DFT results

r2SCAN gives a substitutional Hg impurity at the Al site (site 4 of 4) in orthorhombic ordered Ga$_{0.125}$Al$_{0.875}$As (Amm2, #38) (sublattice concentration 1/21) a lattice parameter along the a axis of 4.016 Å, a b lattice parameter of 16.05 Å, a cell length c of 11.44 Å, a mean dopant-site bond length (CN = 4) of 2.613 Å and a change in cell volume per atom of 0.800 %.